Simulation summary

SnF4 (001) on top of WSe2 (0001), fit 2
functional: r²SCAN+rVV10 with HSE06 band edges
band offset VBM(SnF4) − VBM(WSe2): -5.27 eV
band offset CBM(SnF4) − CBM(WSe2): -1.15 eV